According to DFT (LDA), Cs2 Li1 Na1 Se2 (space group P-4m2) (remark: doubtful: it includes the strain energy of another functional's geometry) has an energy of mixing from CsNaSe and CsLiSe in the P4/nmm structure of 22.48 meV/atom.